With r2SCAN, we obtain for the (001) surface of MgRu8Zn [P2/m] (slab: large) a r²SCAN adsorption energy of C of 4.32 eV.

With r2SCAN, we obtain for the (112) face of intermetallic MnFeAu2 [I4/mmm] (slab: large) a r²SCAN adsorption energy of C of 3.25 eV, a r²SCAN adsorption energy of O of -0.43 eV and a r2SCAN adsorption energy of C relative to that of O of 3.68 eV.

With r2SCAN, we obtain for the (001) face of CoZnGe (cobalt zinc germanide) [P4/nmm] (slab: large) a r²SCAN adsorption energy of C of 3.66 eV, a DFT-r2SCAN CH3 adsorption energy of 0.46 eV and a r²SCAN adsorption energy difference ΔE_C − ΔE_CH3 of 3.20 eV.

With r2SCAN, we obtain for intermetallic Mg14Rh6IrCu21 [R-3] (remark: +2.45 eV on another face) a r²SCAN adsorption energy of C of 2.84 eV.